Simulation summary

When Ti5C3As2 (#166) is calculated with r²SCAN, the permittivity at 633 nm (ε1) is 1.9 and the permittivity at 633 nm (ε2) is 19.
We ran r²SCAN on ScIrSi (P-62m) and found that its field gradient Vzz (Sc) is -0.99 ×10²¹ V/m², its field gradient's asymmetry (Sc) is 0.30, its quadrupole coupling size (Sc) is 5.28 MHz and its highest NQR line (Sc) is 1.12 MHz.